Calculations on wurtzite MgTe [P6_3mc] (+1.8% shear, axes [1-100] and [11-20]) with TASK (remark: doubtful) yield an electron effective mass of 0.23 m_e. With DFT (LDA), we obtain for C12H10N2Te2 [P1] (remark: doubtful) an electron effective mass of 2.95 m_e. With mBJ, we obtain for WHfO5 [Pm] (remark: doubtful) an electron effective mass of 1.40 m_e. With TASK, we obtain for Rb2InBiI6 [R3] an electron effective mass of 0.33 m_e. Calculations on C4H4N6S5 [P21/c] with HISS+SOC yield an electron effective mass of 2.33 m_e. Calculations on SnTiSe4O12 [P-1] with DFT-PBEsol yield an electron effective mass of 2.26 m_e. Calculations on hexagonal ZnIn2S4 [P-3m1] with rev-vdW-DF2 (remark: doubtful: the gap is so narrow that the bands may be inverted) yield an electron effective mass of 0.14 m_e. With DFT-PBEsol, we obtain for NiBaO3 [P6_3mc] (+1% equibiaxial strain in (10-10)) (remark: doubtful) an electron effective mass of 1.42 m_e. Calculations on BeZnTe2 [I-42d] with TASK yield an electron effective mass of 0.36 m_e. With DFT-PBEsol, we obtain for Mg2SiGeO6 [P1] (remark: doubtful: it relaxed to a cell whose proportions differ from the given one's by over 8%) an electron effective mass of 0.38 m_e. Calculations on ZrPt2Se6 [C2/m] with DFT-r2SCAN yield an electron effective mass of 0.62 m_e. With vdW-DF-cx, we obtain for BiScPb2O6 [Fm-3m] an electron effective mass of 0.42 m_e.